amorphous multicomponent oxide with In, Ga and Zn cations in a mole ratio of 1:4:1, O atom (bonded to 3 Ga; 2.78 Å from the defect) at interstitial H (charge -1; as H on metal; nearest metals Ga at 1.7 Å, Zn at 1.9 Å, Ga at 2.5 Å, Ga at 2.6 Å and Ga at 3.2 Å); r2SCAN (remark: not checked against measurements; a learned potential made the glass; usually not the lowest form at this charge; without the cell's charged background, about 0.2 eV higher per unit of positive charge; with the core hole its sign may differ); initial-state chemical shift of the O 1s binding energy from its mean in the defect-free film: -0.10 eV; initial-state chemical shift of the O 1s XPS binding energy from the same atom's defect-free value: 0.29 eV
amorphous In-Ga-Zn oxide (In:Ga:Zn = 3:2:1), O atom (bonded to 2 In and 1 Zn; to 2 In, 1 Ga and 1 Zn without the defect; 3.51 Å from the defect) at interstitial H (charge +1; as a hydroxyl; nearest metals Ga at 2.5 Å, In at 2.6 Å, In at 2.7 Å, In at 2.8 Å and In at 2.8 Å); r2SCAN (remark: not checked against measurements; a learned potential made the glass; without the cell's charged background, about 0.2 eV higher per unit of positive charge; with the core hole its sign may differ); initial-state chemical shift of the O 1s binding energy from its mean in the defect-free film: -0.66 eV; initial-state chemical shift of the O 1s XPS binding energy from the same atom's defect-free value: -0.42 eV
amorphous multicomponent oxide with In, Ga and Zn cations in a mole ratio of 2:3:1, O atom (bonded to 1 In, 1 Ga and 1 Zn; 2.78 Å from the defect) at an O vacancy holding one H (charge +1; as H on metal; the missing O was bonded to 1 In and 2 Ga; nearest metals Ga at 1.8 Å, In at 1.9 Å, Ga at 2.8 Å, Ga at 3.3 Å and Ga at 3.4 Å); r2SCAN (remark: not checked against measurements; a learned potential made the glass; without the cell's charged background, about 0.2 eV higher per unit of positive charge; with the core hole its sign may differ); initial-state chemical shift of the O 1s binding energy from its mean in the defect-free film: -0.15 eV; initial-state chemical shift of the O 1s XPS binding energy from the same atom's defect-free value: 0.03 eV
amorphous ternary oxide containing gallium and zinc in a mole ratio of 2 to 1, O atom (bonded to 2 Ga and 1 Zn; 1.60 Å from the defect) at an O vacancy (charge 0; the missing O was bonded to 3 Ga; nearest metals Ga at 1.4 Å, Ga at 2.2 Å, Ga at 2.8 Å, Zn at 3.3 Å and Ga at 3.3 Å); r2SCAN (remark: not checked against measurements; a learned potential made the glass; with the core hole its sign may differ); initial-state chemical shift of the O 1s binding energy from its mean in the defect-free film: -0.32 eV; initial-state chemical shift of the O 1s XPS binding energy from the same atom's defect-free value: -0.34 eV
amorphous ternary oxide containing indium and gallium in a mole ratio of 3 to 1, O atom (bonded to 4 In; 3.31 Å from the defect) at an O vacancy holding two H (charge 0; as two H on metals; the missing O was bonded to 3 In and 1 Ga; nearest metals Ga at 2.1 Å, In at 2.2 Å, In at 2.2 Å, In at 2.3 Å and In at 3.6 Å); r2SCAN (remark: not checked against measurements; a learned potential made the glass; with the core hole its sign may differ); initial-state chemical shift of the O 1s binding energy from its mean in the defect-free film: -0.19 eV; initial-state chemical shift of the O 1s XPS binding energy from the same atom's defect-free value: 0.00 eV
amorphous ternary oxide containing indium and gallium in a mole ratio of 1 to 1, O atom (neighbours Ga at 1.99 Å (which has 5 O), In at 2.15 Å (5 O), In at 2.18 Å (6 O), In at 2.45 Å (5 O); 2.8 Å from the defect) at an O vacancy (charge +2; the missing O was bonded to 3 In; nearest metals In at 2.7 Å, In at 2.7 Å, Ga at 2.8 Å, In at 2.9 Å and In at 3.2 Å); r2SCAN (remark: not checked against measurements; a learned potential made the glass; without the cell's charged background, about 0.2 eV higher per unit of positive charge; with the core hole its sign may differ); initial-state chemical shift of the O 1s binding energy from its mean in the defect-free film: 0.10 eV; initial-state chemical shift of the O 1s XPS binding energy from the same atom's defect-free value: 0.42 eV
amorphous ternary oxide containing indium and zinc in a mole ratio of 1 to 5, O atom (bonded to 1 In and 3 Zn; to 1 In and 4 Zn without the defect; 2.29 Å from the defect) at an O vacancy (charge +2; the missing O was bonded to 4 Zn; nearest metals Zn at 1.9 Å, Zn at 1.9 Å, Zn at 2.1 Å, Zn at 2.3 Å and Zn at 3.4 Å); r2SCAN (remark: not checked against measurements; a learned potential made the glass; includes a lasting rearrangement of the glass; without the cell's charged background, about 0.2 eV higher per unit of positive charge; with the core hole its sign may differ); initial-state chemical shift of the O 1s binding energy from its mean in the defect-free film: -0.44 eV; initial-state chemical shift of the O 1s XPS binding energy from the same atom's defect-free value: 0.24 eV
amorphous In-Ga-Zn oxide (In:Ga:Zn = 1:3:6), O atom (of a hydroxyl; neighbours Zn at 2.02 Å (which has 4 O), Zn at 2.08 Å (4 O), In at 2.46 Å (5 O); H at 0.989 Å; 0.99 Å from the defect) at interstitial H (charge +1; as a hydroxyl; nearest metals Zn at 2.2 Å, Zn at 2.4 Å, Ga at 2.4 Å, In at 2.7 Å and Zn at 2.8 Å); r2SCAN (remark: not checked against measurements; a learned potential made the glass; without the cell's charged background, about 0.2 eV higher per unit of positive charge; with the core hole its sign may differ); initial-state chemical shift of the O 1s binding energy from its mean in the defect-free film: 0.97 eV; initial-state chemical shift of the O 1s XPS binding energy from the same atom's defect-free value: 0.98 eV